Calculated properties

When CuHg2InSe4 (space group I-4, No. 82) (+1% biaxial strain in the (001) plane, other dimensions held) is calculated with DFT (PBEsol) (remark: without LO-TO splitting), the highest phonon wavenumber at q = 0 (without LO–TO splitting) is 201 1/cm.
When CsYSnCl6 (space group P312, No. 149) is calculated with DFT (PBEsol), the average ε∞ is 2.933, the isotropically averaged refractive index n(λ → ∞) is 1.713 and the birefringence (ne − no) is -0.172.
When tritin tetranitride (space group R-3m, No. 166) is calculated with WC, the V/N is 13 Å³/atom.
When SrAu2AgZn2 (space group P-3m1, No. 164) is calculated with WC, the V/N is 20 Å³/atom.